Task: estimate the PBE result for VSi$_{2}$ (vanadium disilicide) (I4/mmm).
Answer: density of electronic states g(E) within roughly 0.2 eV on either side of the Fermi level 0.414 states/eV per atom

Q: What does r2SCAN give for Pt6PbSb (P4/mmm)?
A: The density of electronic states g(E) within roughly 0.2 eV on either side of the Fermi level is 0.474 states/eV per atom.

Q: What does PBEsol give for HfTiCN (P4/mmm) (uniaxially strained by -0.8% along [001])?
A: The density of electronic states g(E) within roughly 0.2 eV on either side of the Fermi level is 0.297 states/eV per atom, the mean magnitude of the group velocity on the Fermi surface is 6.586 10⁵ m/s, the elastic strain energy is 1.313 meV atom⁻¹ and the uniaxial stress (tension positive) is -4.998 GPa.

Task: estimate the PBE result for a free-standing 2D crystal of NbTaS$_{2}$Te$_{2}$.
Answer: density of electronic states g(E) within roughly 0.2 eV on either side of the Fermi level 0.821 states/eV per atom